Relaxed structures from a DFT study of a Si vacancy near the interface of Si3N4 on Si(001)

They can include metastable forms and reference structures, such as a clean host or a free molecule. Learned potentials proposed many of the starting structures, and made any amorphous part.

A periodic cell (H36N144Si325, charge +1, net moment 1 μB), relaxed in HSE06:
505
Lattice="11.5491 11.5491 0 -11.5491 11.5491 0 0.5542 0.4135 28.1478" pbc="T T T"
Si -4.996 8.937 0.033
Si 6.555 8.937 0.034
N -4.679 15.075 0.043
N 6.868 15.077 0.046
N -0.134 5.003 0.114
N -5.008 10.625 0.125
N 6.544 10.624 0.124
N -0.136 16.552 0.115
H 0.091 5.978 0.261
H 0.089 17.528 0.259
N -7.503 15.489 0.469
N 4.042 15.491 0.473
N -7.4 11.762 0.574
N 4.151 11.762 0.577
Si -1.845 11.995 0.808
Si 9.705 11.995 0.809
Si -1.623 4.543 0.983
Si -1.836 8.467 0.964
Si -1.624 16.092 0.983
Si -1.834 20.016 0.965
Si 2.492 3.46 1.148
Si -9.006 11.514 1.241
Si 2.544 11.514 1.242
Si 2.488 15.009 1.151
Si -5.904 15.345 1.22
Si 5.641 15.347 1.223
Si 2.82 7.715 1.362
Si -5.917 11.399 1.416
Si 5.638 11.402 1.415
Si 2.815 19.263 1.361
Si -6.339 7.823 1.561
Si 5.215 7.826 1.565
Si -1.589 2.358 2.225
Si -1.589 13.907 2.225
Si 2.128 5.651 2.361
Si -1.779 6.381 2.376
Si 2.125 17.2 2.366
Si -1.777 17.928 2.378
Si -5.667 5.8 2.527
Si -1.923 10.196 2.491
Si 9.63 10.193 2.495
Si -5.661 17.348 2.523
Si -9.388 9.632 2.595
Si 2.165 9.633 2.596
Si -5.562 13.454 2.581
Si 5.983 13.457 2.584
Si -9.28 13.35 2.71
Si 2.266 13.349 2.712
Si -5.846 9.665 2.946
Si 5.715 9.672 2.944
Si 0.181 6.046 3.708
Si -3.519 13.699 3.733
Si 8.029 13.699 3.732
Si 0.18 17.592 3.716
Si 0.2 2.139 3.793
Si -3.674 6.043 3.781
Si 0.094 9.877 3.778
Si 0.198 13.691 3.796
Si -3.671 17.589 3.783
Si 0.095 21.417 3.784
Si 3.969 5.761 3.903
Si 3.964 17.311 3.91
Si -3.732 9.84 3.962
Si 7.824 9.835 3.968
Si -7.404 13.465 4.067
Si 4.139 13.47 4.071
Si -7.721 9.714 4.248
Si 3.842 9.726 4.241
Si -3.626 4.069 5.124
Si 0.176 4.099 5.116
Si 0.159 7.92 5.149
Si -3.623 15.615 5.129
Si 0.173 15.647 5.127
Si 0.16 0.214 5.202
Si -3.661 11.809 5.238
Si 0.156 11.768 5.205
Si 7.889 11.809 5.236
Si 0.162 19.458 5.165
Si 3.952 7.687 5.338
Si -3.704 7.879 5.253
Si 7.855 7.87 5.259
Si -7.502 15.462 5.315
Si 4.035 15.465 5.323
Si 3.93 19.227 5.361
Si -7.548 11.658 5.51
Si 3.995 11.665 5.515
Si -1.727 4.047 6.524
Si -1.729 15.592 6.536
Si 2.058 4.019 6.568
Si -5.621 7.835 6.622
Si 2.011 7.843 6.621
Si 5.937 7.815 6.622
Si -1.748 7.851 6.565
Si -1.748 11.721 6.615
Si 9.804 11.717 6.61
Si -5.529 15.566 6.577
Si 2.047 15.568 6.588
Si 6.014 15.571 6.57
Si -1.742 19.387 6.58
Si -9.544 11.735 6.698
Si -5.539 11.726 6.702
Si 1.997 11.748 6.709
Si 6.007 11.724 6.696
Si 1.992 19.357 6.667
Si -1.745 2.139 7.925
Si -1.748 5.937 7.943
Si -1.751 13.688 7.939
Si 2.029 2.14 7.991
Si -5.595 5.921 7.97
Si 2.044 5.925 7.958
Si 5.973 9.742 7.981
Si -5.57 9.756 8.003
Si -1.748 9.762 7.966
Si 2.056 9.764 7.991
Si -5.575 13.685 8
Si 2.016 13.698 8.017
Si 5.969 13.687 7.99
Si 1.996 17.43 8.036
Si -5.574 17.453 7.991
Si -1.747 17.471 7.971
Si -1.745 21.305 7.965
Si 2.061 21.302 7.994
Si -3.674 5.938 9.32
Si 0.154 5.915 9.338
Si 3.997 5.956 9.282
Si -7.53 9.771 9.319
Si 4.018 9.762 9.303
Si -7.552 13.698 9.299
Si -3.645 13.694 9.348
Si 3.997 13.699 9.302
Si 7.901 13.691 9.325
Si 3.991 17.499 9.296
Si 0.128 2.131 9.356
Si -3.649 9.745 9.376
Si 0.152 9.731 9.375
Si 7.883 9.727 9.351
Si 0.107 13.682 9.391
Si -3.652 17.465 9.363
Si 0.161 21.269 9.369
Si 0.086 17.384 9.456
Si -7.527 11.736 10.604
Si 4.028 11.722 10.586
Si 7.895 11.724 10.61
Si 11.716 11.707 10.637
Si 0.149 4.045 10.744
Si -3.688 4.056 10.724
Si 3.962 4.073 10.669
Si -3.68 7.81 10.748
Si 4.013 7.84 10.7
Si 0.155 11.719 10.66
Si -3.629 11.752 10.66
Si 3.967 15.616 10.685
Si 4.01 19.39 10.707
Si 0.176 7.798 10.75
Si -3.683 15.576 10.79
Si 0.162 19.335 10.77
Si -3.681 19.357 10.754
Si 0.012 15.476 10.932
Si 2.117 11.72 11.94
Si -5.591 11.788 11.933
Si 5.951 11.765 11.923
Si 9.799 11.649 11.978
Si -9.44 11.749 11.961
Si -1.725 11.658 12.049
Si 5.887 15.636 12.05
Si -5.685 15.652 12.033
Si -1.767 4.053 12.095
Si 2.093 4.077 12.096
Si -5.634 7.83 12.103
Si -1.751 7.755 12.103
Si 2.118 7.817 12.12
Si 5.912 7.827 12.104
Si 2.072 15.633 12.104
Si -1.765 19.295 12.124
Si 2.114 19.374 12.126
Si -1.955 15.375 12.443
Si 2.083 9.841 13.33
Si -5.561 9.877 13.27
Si 5.984 9.867 13.277
Si 2.187 13.636 13.293
Si 9.814 13.592 13.271
Si -9.37 13.653 13.346
Si -5.588 13.71 13.299
Si 5.879 13.672 13.306
Si 2.078 21.401 13.332
Si -1.747 9.726 13.358
Si 9.795 9.733 13.368
Si -1.749 5.899 13.593
Si 2.136 5.926 13.602
Si 5.874 5.92 13.566
Si -1.789 17.439 13.641
Si 2.132 17.482 13.61
Si 5.878 17.466 13.563
Si -3.403 13.812 14.204
Si 7.852 13.577 14.539
Si 0.203 2.024 14.593
Si -7.492 10.025 14.559
Si 4.055 10.01 14.565
Si 0.319 13.56 14.638
Si 0.168 9.749 14.706
Si 7.862 9.748 14.685
Si -3.673 9.785 14.668
Si 0.163 21.33 14.716
Si 4.027 13.742 14.814
Si -7.467 13.758 14.784
Si -3.735 5.856 14.914
Si 0.21 5.916 14.983
Si -3.761 17.438 14.958
Si 0.203 17.499 14.984
Si 4.021 5.928 15.112
Si 4.023 17.484 15.114
Si -3.596 11.904 15.705
Si 7.856 11.729 15.928
Si -7.428 8.232 15.971
Si 4.119 8.219 15.976
Si 0.062 11.711 15.986
Si 11.659 11.73 16.019
Si -3.65 15.298 16.008
Si 0.18 3.789 16.096
Si -3.765 7.89 16.125
Si -7.517 11.842 16.1
Si 4.031 11.817 16.114
Si 7.872 15.302 16.079
Si 0.157 15.362 16.061
Si 7.765 7.901 16.171
Si 0.289 7.965 16.248
Si 0.289 19.542 16.256
Si -7.537 15.367 16.561
Si 4.004 15.373 16.567
H -1.92 9.818 17.107
H 9.627 9.822 17.123
Si -1.867 12.251 17.247
Si -1.743 3.156 17.281
Si -1.803 8.328 17.297
Si -5.449 11.784 17.267
Si 9.699 12.235 17.279
Si -1.746 14.716 17.264
Si -1.804 19.881 17.313
Si -5.617 8.57 17.423
Si 2.349 8.678 17.383
Si 6.039 11.711 17.395
Si -9.535 11.798 17.397
Si 2.019 11.795 17.385
Si 2.362 20.243 17.393
Si 5.899 8.547 17.474
Si -5.352 14.775 17.607
Si 6.182 14.77 17.65
Si 1.824 3.314 17.729
Si 1.831 14.848 17.726
N -5.303 10.208 18.004
N 6.068 10.148 18.187
N 2.086 10.256 18.229
N -9.421 10.258 18.252
N -5.221 13.121 18.406
N 1.648 1.649 18.471
N 2.774 7.442 18.539
N 6.28 13.111 18.454
N 1.636 13.187 18.45
N 2.78 18.989 18.532
N 5.651 7.391 18.743
H -4.575 10.175 18.726
H 6.386 6.696 18.816
N -5.908 7.496 18.763
N -1.731 3.997 18.867
N 1.348 4.528 18.933
H 0.042 7.197 18.878
H 6.795 10.107 18.908
N -1.726 15.549 18.851
N -4.875 15.891 18.906
N 6.662 15.883 18.94
N 1.347 16.065 18.92
H 0.049 18.749 18.869
H -5.089 6.985 19.071
N 4.026 5.104 19.415
Si 4.179 6.838 19.406
N -0.411 9.889 19.417
Si -1.614 11.149 19.369
Si 9.951 11.157 19.393
N 4.037 16.669 19.418
Si 4.187 18.41 19.406
N -0.397 21.441 19.426
Si 1.362 7.336 19.529
Si 1.366 18.893 19.522
Si -1.718 8.713 19.607
Si -1.709 20.272 19.62
Si -3.311 4.069 19.666
Si -3.307 15.623 19.652
Si -0.205 15.794 19.748
Si -0.206 4.248 19.754
Si 1.247 10.153 19.779
Si 1.262 21.707 19.785
Si 0.806 1.373 20.04
Si 0.793 12.914 20.031
N -2.785 10.078 20.103
N 8.778 10.084 20.125
N -0.868 12.427 20.162
N 10.697 12.425 20.204
Si -5.116 13.246 20.185
Si 6.424 13.254 20.218
Si -6.164 15.854 20.156
Si 5.384 15.864 20.182
Si 2.489 16.455 20.244
Si 2.483 4.898 20.254
H -1.486 13.203 20.37
H 10.078 13.201 20.407
N 1.643 8.737 20.534
N 1.649 20.285 20.536
N -3.711 14.181 20.589
N 7.837 14.178 20.609
N 0.518 14.469 20.641
N 0.523 2.93 20.651
N -6.431 14.255 20.664
N 5.116 14.269 20.7
N 1.751 6.336 20.806
N -9.935 11.541 20.797
N 1.603 11.54 20.789
N 1.747 17.884 20.796
H -7.54 10.249 20.883
H 4.014 10.258 20.876
N -2.243 7.767 20.978
H -5.393 8.725 20.994
H 6.147 8.681 21.037
N -2.236 19.317 20.985
N -3.143 5.054 21.078
N -3.138 16.601 21.067
N 4.157 7.17 21.177
N 4.157 18.722 21.18
N -0.589 5.064 21.263
N -0.588 16.607 21.257
Si 2.582 7.724 21.523
N -5.54 12.126 21.483
N 6.002 12.127 21.502
Si 2.579 19.271 21.523
H -5.01 5.79 21.615
Si -3.181 9.229 21.593
Si 8.369 9.226 21.6
N -5.757 16.653 21.633
H -5.009 17.33 21.585
Si -1.94 6.154 21.683
N -4.905 9.245 21.719
N 6.643 9.244 21.724
N 5.789 16.664 21.656
Si -1.939 17.703 21.679
N 3.107 4.377 21.797
N 3.101 15.931 21.794
N -7.54 10.413 21.888
N 4.003 10.412 21.884
Si -0.287 3.485 22.038
Si -0.29 15.029 22.031
Si -3.229 15.139 21.974
Si 8.32 15.142 21.987
Si -6.646 13.353 22.136
Si 4.298 5.699 22.197
Si -8.88 11.485 22.227
Si 2.664 11.483 22.224
Si 4.896 13.353 22.156
Si 4.291 17.255 22.206
Si -5.828 10.592 22.285
Si 5.716 10.588 22.291
N -8.361 13.135 22.344
N 3.18 13.133 22.348
N -1.751 2.769 22.369
N -1.754 14.309 22.357
H 0.053 8.745 22.486
H 0.054 20.3 22.491
Si 2.518 3.112 22.824
H -0.521 11.561 22.811
H 11.025 11.575 22.811
Si 2.515 14.665 22.822
N -0.238 7.951 23.042
N -0.236 19.504 23.045
N 2.412 8.084 23.107
N 2.412 19.631 23.108
N 0.836 3.048 23.21
N -2.566 9.545 23.221
N 8.981 9.543 23.229
N 0.833 14.598 23.205
N -2.264 6.422 23.413
N -2.259 17.968 23.41
N -3.532 15.358 23.684
N 8.014 15.357 23.695
Si -1.726 8.085 23.824
N 2.096 10.849 23.793
N -9.45 10.85 23.795
N -0.655 11.528 23.818
N 10.894 11.531 23.818
N -6.099 13.579 23.803
N 5.445 13.577 23.817
Si -1.725 19.633 23.825
N 4.233 5.938 23.904
Si 1.113 7.427 23.933
N -3.316 12.495 23.863
N 8.232 12.495 23.868
Si -2.427 13.961 23.887
Si 9.122 13.961 23.896
N 4.225 17.491 23.911
Si 1.113 18.978 23.936
N -5.48 10.823 23.996
N 6.065 10.822 24.001
N 1.376 5.788 24.1
N 1.372 17.338 24.102
H 4.429 7.93 24.242
Si -2.316 11.08 24.185
Si 9.234 11.08 24.187
H 4.431 19.479 24.239
Si 2.666 9.258 24.305
Si 2.669 20.808 24.304
N 3.091 3.522 24.366
Si -4.952 12.43 24.444
Si 6.595 12.429 24.449
N 3.087 15.072 24.366
Si -3.151 5.323 24.477
H 0.622 5.275 24.545
H 0.614 16.826 24.543
Si -3.148 16.871 24.472
Si 2.844 5.195 24.744
N -7.248 8.834 24.682
N 4.299 8.834 24.684
Si 2.838 16.745 24.749
Si 0.454 2.752 24.836
Si 0.804 11.548 24.774
Si 0.455 14.302 24.832
Si 0.805 23.097 24.773
N -4.504 6.286 24.891
N -4.499 17.835 24.887
Si 5.5 5.632 25.015
Si 5.494 17.182 25.019
N -1.253 2.526 25.059
N -1.253 14.076 25.05
Si -7.077 14.333 25.062
Si 4.467 14.335 25.069
N 1.402 8.447 25.313
Si -5.985 9.771 25.28
Si 5.562 9.77 25.284
N 1.405 19.997 25.315
N 1.303 1.489 25.533
N -1.45 8.405 25.545
N 1.302 13.039 25.533
N -1.449 19.951 25.548
N -6.312 15.68 25.785
N 5.232 15.682 25.79
N 0.408 4.088 25.905
N -2.745 10.831 25.857
N 8.806 10.831 25.859
N 0.407 15.634 25.904
N -2.43 4.884 26.011
N -2.431 16.43 26.007
N 0.346 10.722 26.147
N 0.345 22.271 26.146
Si -1.233 3.725 26.248
N -4.971 12.549 26.188
N 6.578 12.549 26.192
Si -1.235 15.271 26.244
N -4.565 8.831 26.282
N 6.984 8.83 26.283
Si 0.112 9.047 26.252
N -7.617 13.269 26.31
N 3.929 13.27 26.316
Si 0.113 20.596 26.253
Si -4.778 7.064 26.444
Si 6.775 7.064 26.441
Si -2.731 9.221 26.354
Si 8.82 9.22 26.355
N 2.823 5.328 26.486
N -6.791 10.57 26.52
N 4.756 10.57 26.524
N 2.819 16.877 26.49
N 5.198 6.507 26.56
N 5.195 18.058 26.565
Si -9.234 13.261 26.942
Si 2.312 13.261 26.945
H -7.511 10.029 26.977
H 4.038 10.03 26.983
Si -3.553 11.927 27.038
Si 7.998 11.927 27.04
Si -6.508 12.172 27.002
Si 5.04 12.172 27.005
Si 4.449 5.051 27.068
Si 4.444 16.603 27.073
Si 1.429 4.565 27.165
Si 1.426 16.113 27.167
H -1.293 3.237 27.628
H -1.298 14.783 27.623
Si -2.964 5.078 27.681
N -3.76 6.577 27.695
Si -2.962 16.625 27.678
N -3.758 18.124 27.692
Si 0.444 11.076 27.826
Si 0.445 22.626 27.825
N 2.075 3.176 27.942
N -2.522 12.86 27.913
N 9.028 12.861 27.915
N 2.071 14.724 27.945
N 0.044 9.254 28.019
N -9.517 11.883 28.001
N 2.032 11.882 28.003
N 0.046 20.804 28.02
H -3.164 7.309 28.069
H 2.992 8.312 28.08
N -2.712 8.992 28.061
N 8.839 8.991 28.063
H -3.786 14.521 28.137
H 7.759 14.524 28.14
H -3.164 18.856 28.069
H 2.986 19.857 28.08
